- substitutional As on Si sites at the (114)[1-10] symmetric tilt grain boundary of C11b-MoSi2, solute on the Si site 0.7 Å away from the interface plane, boundary area of 0.81 nm² per solute atom: r2SCAN meta-GGA (remark: not checked against measurements) segregation energy from a substitutional site in bulk MoSi2 (negative if bound) -0.12 eV